DD-r2SCANH gives the neutral V(Sb) defect in KSb4F13 (space group I-4, tetragonal) (36-atom cell) (remark: doubtful) a calculated width of the largest electronic gap close to EF of 4.816 eV.

PBEsol predicts that a RhAsTe(001) slab (space group P213, cubic) (12.3 Å film) has an E_vac − E_CBM of 4.70 eV.

HSE06 predicts that the neutral V(Ti) defect in CuTiSb (space group I4/mmm, tetragonal) (30-atom cell) has a N(E) within ~0.4 eV of EF of 0.384 states/eV per atom.

r2SCAN predicts that a Ta3Zr2Ge4(100) slab (space group P21/c, monoclinic) (13.0 Å film) has a vacuum work function of 4.58 eV.

vdW-DF-cx gives the neutral N(i) defect in Zn5Au6Mg (space group C2/m, monoclinic) (24-atom cell) a N(E) within ~0.4 eV of EF of 0.253 states/eV per atom.

r2SCAN predicts that Sb substituting for S (site 1 of 3) in Zn8S3Se4Te (space group Pm) (1 in 6) has an a of 6.891 Å, a cell length b of 3.993 Å, a c of 13.21 Å, an average of the 4 shortest interatomic distances from the doping site of 2.553 Å and a relative change in volume per atom of 2.242 %.

HSE06 predicts that a neutral In-on-Au antisite (next to 6 Au, 1 In, 3 Mg and 4 Sc) in MgSc2Au4In (space group R-3m) (32-atom cell, from the pure elements) (remark: doubtful: it includes the strain energy of another functional's geometry) has a formation energy E_f of 0.78 eV.

r2SCAN predicts that a RuPu(110) slab (space group Pm-3m, cubic) (4.7 Å film) (remark: doubtful) has a N(E) within ~0.2 eV of EF of 1.407 states/eV per atom, a degree of spin polarisation around EF of 53.14 % and a highest spin magnetic moment among all atomic sites of 4.693 μ_B.

LDA gives a freestanding sheet of Ga3SeS2 (remark: doubtful) an E_vac − E_CBM of 4.14 eV.

r2SCAN gives the (100) surface of Au6Ag2Zn3 (space group C2/m) (9.2 Å film) a surface energy γ of 1.03 J m⁻².

r2SCAN+D3(BJ) gives the P(Se) defect (site 3 of 4) in TiHf3Se4Te4 (space group P3m1, trigonal) (1 in 12) a N(E) within ~0.4 eV of EF of 0.260 states/eV per atom.

PET-MAD-S 1.6 (machine-learned potential) gives the Bi(Sb) defect in Sn2Zn2P3Sb (space group C2, monoclinic) (1 in 4) a substitution energy of 0.45 eV.